Crystal; Symmetry; System; Theory; Remark; Result
Si dangling bond (backed by two O and one Ge) with added Cl near the interface of SiO2 on Ge(001); -; 1.1 Å into the amorphous SiO2 from interface 2; hybrid DFT (HSE06); "one site in one model; the site was built around H, so may be tight; a lower structure may be missing; not checked against measurements"; "passivation energy relative to Cl2 molecules (negative if exothermic) with the Fermi level at Ge midgap -2.08 eV; passivation energy with HCl, releasing 1/2 H2 (negative if exothermic, Fermi level at Ge midgap) -1.10 eV"
gaseous Ni(acac); -; name: (acetylacetonato)nickel; ωB97M-V without VV10//ωB97X-D3(BJ); -; permanent dipole moment (PDM) 0.50 D
alpha-Al2O3; R-3c; Sb on Al's site, charge +2, atom: O with 3 Al at 1.89 to 2.06 Å and 1 Sb at 1.93 Å, 1.9 Å from the defect; DFT (r2SCAN); -; "ground-state Bader charge of O -1.49 e; change in O Bader charge relative to the perfect crystal 0.18 e"
NH2/NH3-terminated AlN(0001), with NH2 on 3/4 and NH3 on 1/4 of the topmost Al atoms; -; reaction N-H* + HfCpCl3 → N-HfCl3* + CpH (HfCpCl3 = trichloro(cyclopentadienyl)hafnium), 1.00 nm² cell, gas at 10 Pa; transition-state theory on HSE06-D3(BJ)//r²SCAN+rVV10; "r2SCAN+rVV10 missed its lab check on sticking probabilities; the polar slab has an unscreened field; the saddle may be that of another motion; with estimated vibrations"; "log10(r_net / s⁻¹) per site at 150 °C, competing reactions neglected -12.8; log10(r_net / s⁻¹) per site at 250 °C, competing reactions neglected -10.9; log10(r_net / s⁻¹) per site at 350 °C, competing reactions neglected -9.7; log10(r_net / s⁻¹) per site at 450 °C, competing reactions neglected -8.7"
SiClF3 adsorbate on PtSi(011) with Si termination, indexed with axes b < a < c; -; -; r²SCAN+rVV10//rev-vdW-DF2; the same calculation in rev-vdW-DF2 missed its lab check; "adsorption energy E_ads (negative = bound) -0.32 eV; formation energy with HF(g), SiH4(g), HCl(g) and H2(g) as reference species -5.30 eV"
hydroxylated monoclinic ZrO2(-111), with 4.5 bridging OH per nm²; -; "reaction O-H* + HfCl4 → O-HfCl3* + HCl at a full inhibitor layer of bis(dimethylamino)dimethylsilane (bound by SiMe2(NMe2)2 + H* → SiC4H12N* + C2H7N; 2.3 per nm²), 1.33 nm² cell"; HSE06-D3(BJ)//r²SCAN+rVV10; "not checked against measurements; a higher saddle may lie on the way; from a constrained structure, not a true saddle; the reference layer relaxed to a lower form; the true top may be higher"; "apparent activation energy relative to the separated reactants 2.12 eV; reaction barrier from the adsorbed state 2.60 eV; inhibitor-induced shift in transition-state energy (inhibited minus uninhibited surface, each at its best site) 4.93 eV"
single gas-phase pair of neutral Y and Hf atoms; -; lowest electronic state found, relative to the separate atoms; scalar-relativistic PBE0; not checked against measurements; "interaction energy at a separation of 0.8 Å 574.2 eV; interaction energy at a separation of 0.9 Å 352.9 eV; interaction energy at a separation of 1 Å 220.5 eV"
amorphous In-Ga-Zn oxide (In:Ga:Zn = 3:2:1); -; In atom (bonded to 5 O at 2.09 to 2.35 Å), defect-free, quenched sample 2; r²SCAN with semicore states; "such values missed their lab check, which had only other elements; a learned potential made the glass"; ¹¹⁵In quadrupolar coupling constant C_Q 100 MHz
OH-terminated amorphous SiO2 (4.1 OH nm⁻²); -; "band of the Si-O stretch of OH bonded to Si (mixed with the motion of the slab's own bonds; 3 modes per cell) at the reacting site before the step O-H* + Si(nPr)(OMe)3 → O-Si(nPr)(OMe)2* + MeOH, 1.5 nm² cell"; r²SCAN+rVV10; "such values missed their lab check in r2SCAN+rVV10; one small patch, and a learned potential made the glass; less sure, as it couples to atoms that were held"; "lowest harmonic frequency in the band 917 cm⁻¹; highest harmonic normal-mode frequency within the band 965 cm⁻¹; ω_harm for an E-field along the surface normal 959 cm⁻¹; harmonic vibrational wavenumber for polarisation in the surface plane 952 cm⁻¹"
clean Mo(110); -; band of the antisymmetric deformation of CH3 bonded to C (2 modes per cell) at the reacting site after the step EtSH → SEt* + H* (EtSH dissociates at a bond to H), 1.1 nm² cell; rev-vdW-DF2; "such values missed their lab check in r2SCAN+rVV10; the product may have lower forms"; intensity-weighted band centre (harmonic) 1435 cm⁻¹
adsorbed Cp layer on the Si-terminated TaSi2(10-12) surface; -; 2.04 nm² cell; optB88-vdW//rev-vdW-DF2; "not checked against measurements; a forced packing, past saturation"; adlayer formation energy per adsorbate at 5.9/nm², with gaseous CH4 and H2 as reference states 6.26 eV
gaseous La(OH); -; name: hydroxolanthanum; B2GP-PLYP-D3(BJ)//ωB97X-D3(BJ); "not checked against measurements; not a one-electron transition, so may not be a spectrum's first strong band"; vertical IE 5.44 eV
copper; Fm-3m; [001] step on the (110) surface, unreconstructed, one layer high, from the vicinal (650) surface with terraces 13.9 Å wide, for the Cu atom with 9 neighbours within 3.03 Å; DFT (PBEsol); -; "displacement Δz from the ideal bulk site along the outward normal of the vicinal surface -0.01 Å; mean bond strain with respect to the bulk crystal -0.7 %; εd − EF (occupied states only) -2.58 eV"
gaseous MnBr3⁺; -; sextet, rearranged, cation of: manganese tribromide; ωB97X-D3(BJ); -; shortest d(Mn–Br) 2.258 Å
rupture of the SiF-Si backbond by OH⁻ in an aqueous medium at a dimer of Si(100) modeled as a Si9 cage with H termination; -; 3 further explicit waters, etchant at 1 mol/L, associative path; ωB97M-V/SMD//B3LYP-D4; this method missed its lab check; "contribution of the gas-phase electronic energy to Δ‡G at T = 25 °C -71.6 kJ/mol; ΔΔG‡_solv (continuum model, 25 °C) 52.9 kJ/mol; ZPE part of the Gibbs barrier (25 °C) 0.5 kJ/mol; thermal enthalpy contribution to ΔG‡ at 25 °C -0.9 kJ/mol; −TΔS contribution to ΔG‡ at 25 °C 57.3 kJ/mol"
free-standing monolayer 1T-PtSe2 with one Pt vacancy and one adsorbed Au atom; -; -; rev-vdW-DF2 on r²SCAN+rVV10 geometries; "the same calculation in r2SCAN+rVV10 missed its lab check; a much deeper state that heals the lattice may be missing; a lower state that displaces an atom of the sheet isn't counted"; "binding energy at the most stable site, relative to the free atom (positive = bound) 2.82 eV; energy of the most strongly bound site measured from the adatom state on the pristine sheet -1.43 eV"